DFT results

Zn7S5SeTe [R3m] was studied in Stillinger-Weber (force field) (remark: without LO-TO splitting), where its highest zone-center phonon equals 454 cm-1. Within MACE-MPA-0+D3(BJ) (machine-learned potential), CuHg2InS4 [Pmn21] (remark: without LO-TO splitting) is found to have a highest zone-center phonon of 307 cm-1. Within PET-MAD-S 1.6 (machine-learned potential), Be3Zn2CdSe3Te3 [Cm] (remark: without LO-TO splitting) is found to have a highest zone-center phonon of 468 cm-1. LuCuSSe [C2/m] was studied in PET-OMAD-S (machine-learned potential) (remark: without LO-TO splitting), where its highest zone-center phonon equals 297 cm-1.